{"formula": "monoclinic ordered HgBr₁.₅I₀.₅", "sg": "Cm, no. 8", "xc": "r²SCAN+rVV10", "volume [Å³/atom]": 33.8}